cubic MgYPdCu (space group F4̄3m, cubic) was studied in PET-OMAD-S (machine-learned potential), where its B0 equals 83 GPa. tetragonal BaCaCu (space group P4/nmm, tetragonal) was studied in DFT-PBEsol, where its B0 equals 21 GPa. monoclinic Zr₂TiPtSi₄ (space group Pm, monoclinic) was studied in DFT-PBEsol, where its B0 equals 153 GPa. Within PET-MAD-S 1.6 (machine-learned potential), tetragonal TaWGeSi₃ (space group P4mm, tetragonal) is found to have a B0 of 176 GPa. tetragonal Sc₂Au₂CdCu (space group I4/mmm, tetragonal) was studied in PET-MAD-S 1.6 (machine-learned potential), where its B0 equals 101 GPa. Within PET-OMAD-S (machine-learned potential), orthorhombic WTiSiGe₃ (space group Amm2, orthorhombic) is found to have a B0 of 153 GPa. trigonal Hf₂TiSiC₄ (space group P3m1, trigonal) was studied in DFT-PBEsol, where its B0 equals 167 GPa. Within DFT-HSE06, tetragonal Lu₂TiNbGe₂ (space group P4̄m2, tetragonal) is found to have a B0 of 107 GPa.